* ordered Cd0.5Hg0.5Te (R3m): PET-OMat-S (machine-learned potential) elastic constant C44 11.65 GPa, Poisson's ratio (Hill average) 0.321, longitudinal speed of sound in a polycrystal 2.823 km/s, transverse speed of sound in a polycrystal 1.448 km/s, elastic Debye temperature 145.3 K
* h-ScN (P63/mmc), started as wurtzite: PET-OMat-S+D3(BJ) (machine-learned potential) elastic constant C44 128.6 GPa, energy relative to the P63/mmc structure 0.00 meV/atom, Poisson's ratio (Hill average) 0.303, longitudinal speed of sound in a polycrystal 8.473 km/s, transverse speed of sound in a polycrystal 4.506 km/s, elastic Debye temperature 632.9 K [measured: ScN (Fm-3m): Debye temperature = 721 K]
* Li3LaPSb (P3m1): SevenNet-0 (machine-learned potential) elastic constant C44 21.64 GPa, Poisson's ratio (Hill average) 0.303, longitudinal speed of sound in a polycrystal 4.388 km/s, transverse speed of sound in a polycrystal 2.331 km/s, elastic Debye temperature 282.7 K
* Au2In3Sn (R3m): PET-OMAD-S (machine-learned potential) elastic constant C44 12.36 GPa
* IrCoGe (P63/mmc): MACE-MPA-0 (machine-learned potential) elastic constant C44 65.11 GPa
* ordered In0.5Ga0.5Bi (P-4m2): PET-OMat-S (machine-learned potential) elastic constant C44 19.07 GPa
* ordered ZnS0.6Te0.4 (R3m): PET-OMat-S (machine-learned potential) elastic constant C44 21.82 GPa, Poisson's ratio (Hill average) 0.294, longitudinal speed of sound in a polycrystal 4.302 km/s, transverse speed of sound in a polycrystal 2.324 km/s, elastic Debye temperature 268.4 K
* Ce2CdSnO6 (R3): MACE-MPA-0+D3(BJ) (machine-learned potential) elastic constant C44 36.58 GPa, Poisson's ratio (Hill average) 0.340, longitudinal speed of sound in a polycrystal 4.271 km/s, transverse speed of sound in a polycrystal 2.101 km/s, elastic Debye temperature 282.4 K
* MnFeC2O6 (R-3): MACE-MPA-0 (machine-learned potential) elastic constant C44 28.02 GPa
* InSbSe2Te (R3m): LDA elastic constant C44 10.92 GPa
* AsFeNi2O6 (R3): MACE-MPA-0 (machine-learned potential) elastic constant C44 84.29 GPa
* NbSiC2 (P63mc): PET-OMat-S (machine-learned potential) elastic constant C44 42.09 GPa